First-principles data

[HSE06+D3(BJ)] Hf2STe3 (C2/m), neutral Hf vacancy (8-fold site), 36-atom cell: density of electronic states g(E) within roughly 0.4 eV on either side of the Fermi level = 0.212 states/eV per atom
[DFT-r2SCAN] TiNbWAl9 (Cm), neutral Al vacancy (next to 8 Al, 3 Nb and 1 Ti), 36-atom cell: density of electronic states g(E) within roughly 0.4 eV on either side of the Fermi level = 0.321 states/eV per atom
[r2SCAN+rVV10] TaPd (P4/nmm): density of electronic states g(E) within roughly 0.4 eV on either side of the Fermi level = 0.554 states/eV per atom
[DFT-PBEsol] PuCoAl intermetallic (P-62m) (remark: doubtful): density of electronic states g(E) within roughly 0.4 eV on either side of the Fermi level = 2.123 states/eV per atom, spin polarization near EF = 66.43 %, maximum atom-resolved spin moment = 4.479 μB
[optB88-vdW] MoNb4CN4 (P3m1), neutral C monovacancy, 40-atom cell: density of electronic states g(E) within roughly 0.4 eV on either side of the Fermi level = 0.301 states/eV per atom
[HSE12] Pt2Pd intermetallic (I4/mmm), neutral Pt monovacancy, 27-atom cell: density of electronic states g(E) within roughly 0.4 eV on either side of the Fermi level = 0.917 states/eV per atom
[DFT-r2SCAN] CaMg8Y3 intermetallic (P3m1), neutral Y monovacancy (next to 3 Ca, 12 Mg and 1 Y), 36-atom cell: density of electronic states g(E) within roughly 0.4 eV on either side of the Fermi level = 0.849 states/eV per atom
[SOGGA] Ni2Co2Pd2Si2Ge (Pm): density of electronic states g(E) within roughly 0.4 eV on either side of the Fermi level = 0.818 states/eV per atom, enthalpy of mixing ΔH_mix from the Amm2 end members Pd2Co2Ni2Ge3 and Pd2Co2Ni2Si3 = -12.51 meV atom⁻¹
[MS-B86bl] Ba2LuWO6 (Fm-3m): density of electronic states g(E) within roughly 0.4 eV on either side of the Fermi level = 0.307 states/eV per atom
[HSE12s] YRuZn2 intermetallic (I4/mmm): density of electronic states g(E) within roughly 0.4 eV on either side of the Fermi level = 0.266 states/eV per atom
[DFT-HSE06] Ta3CrAl2C2 (tantalum chromium aluminum carbide) (P3m1), neutral antisite Cr on the Al sublattice (12-fold site), 32-atom cell: density of electronic states g(E) within roughly 0.4 eV on either side of the Fermi level = 0.247 states/eV per atom, spin polarization near EF = 3.80 %, net spin magnetization integrated over the cell = 12.38 μB, maximum atom-resolved spin moment = 3.705 μB
[DFT-HSE06] Ba2SrPd9 intermetallic (C2/m), neutral Pd interstitial, 36-atom cell (remark: doubtful: the average over energy may be far from the value at the Fermi level itself, and can even change the other way): density of electronic states g(E) within roughly 0.4 eV on either side of the Fermi level = 0.506 states/eV per atom
[DFT-r2SCAN] tetragonal AlPt3 (P4/mbm), Ga substitutional on Pt (site 2 of 3), 1 in 24: density of electronic states g(E) within roughly 0.4 eV on either side of the Fermi level = 0.416 states/eV per atom
[r2SCAN+rVV10] Sn3Ge11 (tin germanide) (R3m), neutral Ge monovacancy (site 7 of 11), 42-atom cell: density of electronic states g(E) within roughly 0.4 eV on either side of the Fermi level = 0.170 states/eV per atom
[DFT-PBEsol] Hf2Nb2In intermetallic (I4/mmm), Al substitutional on In, 1 in 5: density of electronic states g(E) within roughly 0.4 eV on either side of the Fermi level = 0.876 states/eV per atom
[OFR2] L12 Pd3Fe, Pt substitutional on Fe, 1 in 8: density of electronic states g(E) within roughly 0.4 eV on either side of the Fermi level = 0.945 states/eV per atom, spin polarization near EF = -40.78 %, net spin magnetization integrated over the cell = 30.73 μB, maximum atom-resolved spin moment = 3.354 μB
[DFT-r2SCAN] V3Cr5 (Cmmm), neutral Cr vacancy (site 1 of 3), 32-atom cell: density of electronic states g(E) within roughly 0.4 eV on either side of the Fermi level = 0.887 states/eV per atom
[DFT (LDA)] MoNi2Si2 (molybdenum nickel silicide) (P4/mbm), As substitutional on Si, 1 in 12: density of electronic states g(E) within roughly 0.4 eV on either side of the Fermi level = 0.311 states/eV per atom
[TM] beta′-Mg9Si5, Co substitutional on Mg (4-fold site), 1 in 18: density of electronic states g(E) within roughly 0.4 eV on either side of the Fermi level = 0.296 states/eV per atom
[mBEEF] Mg3Pd4Al intermetallic (I4/mmm), neutral antisite Al on the Pd sublattice, 32-atom cell: density of electronic states g(E) within roughly 0.4 eV on either side of the Fermi level = 0.346 states/eV per atom
[r2SCAN+SOC] Ti4TaNb3C8 (titanium tantalum niobium carbide) (C2/m): density of electronic states g(E) within roughly 0.4 eV on either side of the Fermi level = 0.297 states/eV per atom
[DFT-HSE06] Hf3GaN (hafnium gallium nitride) (Cmcm), neutral Hf interstitial, 30-atom cell: density of electronic states g(E) within roughly 0.4 eV on either side of the Fermi level = 0.373 states/eV per atom
[DFT-PBEsol] Hf3Ta2Ga3 (P-31m), neutral Ga vacancy, 48-atom cell: density of electronic states g(E) within roughly 0.4 eV on either side of the Fermi level = 0.596 states/eV per atom
[DFT-r2SCAN] TiMoC (titanium molybdenum carbide) (R3m), neutral C monovacancy (site 2 of 2), 24-atom cell: density of electronic states g(E) within roughly 0.4 eV on either side of the Fermi level = 0.694 states/eV per atom
[r2SCAN+rVV10] Mo5Si3 (molybdenum silicide) (C2/c), Cu substitutional on Si (next to 8 Mo and 2 Si), 1 in 12: density of electronic states g(E) within roughly 0.4 eV on either side of the Fermi level = 0.579 states/eV per atom
[BEEF-vdW] FeAu2Zn (Fm-3m): density of electronic states g(E) within roughly 0.4 eV on either side of the Fermi level = 0.735 states/eV per atom, spin polarization near EF = -62.11 %, maximum atom-resolved spin moment = 2.857 μB, magnetocrystalline anisotropy energy (positive for an easy axis) = 0.000 meV atom⁻¹, magnetocrystalline anisotropy energy density (positive for an easy axis) = 0.000 MJ/m³, atomic orbital magnetic moment (most magnetic element) = 0.040 μB
[DFT-r2SCAN] ZrScPd16 intermetallic (C2/m): density of electronic states g(E) within roughly 0.4 eV on either side of the Fermi level = 0.884 states/eV per atom, enthalpy of mixing ΔH_mix from the I4/mmm end members ScPd8 and ZrPd8 = -0.159 meV atom⁻¹
[DFT-PBEsol] TiIrGe (titanium iridium germanide) (P-6m2), neutral Ti monovacancy, 36-atom cell (remark: doubtful: the average over energy may be far from the value at the Fermi level itself, and can even change the other way): density of electronic states g(E) within roughly 0.4 eV on either side of the Fermi level = 0.653 states/eV per atom
[MS2] TiPdGe (titanium palladium germanide) (P-62m), Cd substitutional on Ge (next to 6 Pd and 3 Ti), 1 in 9 (remark: doubtful: the average over energy may be far from the value at the Fermi level itself, and can even change the other way): density of electronic states g(E) within roughly 0.4 eV on either side of the Fermi level = 0.639 states/eV per atom
[DFT-r2SCAN] Sn2Hf2S5Te3 (Cm), neutral Te monovacancy (4-fold site), 36-atom cell (remark: doubtful: the average over energy may be far from the value at the Fermi level itself, and can even change the other way): density of electronic states g(E) within roughly 0.4 eV on either side of the Fermi level = 0.138 states/eV per atom
[DFT-PBEsol] HfMoN2 (P312), Nb substituting for Mo (site 1 of 3), 1 in 9: density of electronic states g(E) within roughly 0.4 eV on either side of the Fermi level = 0.307 states/eV per atom
[rev-vdW-DF2] WCrCo2 intermetallic (P4/mmm): density of electronic states g(E) within roughly 0.4 eV on either side of the Fermi level = 0.912 states/eV per atom